Simulation summary

compound; symmetry; system; method; remark; largest spin moment on one atom [μB]
MnNBr; P6̄m2; P = 2 GPa; LDA; not the ground state; 4.663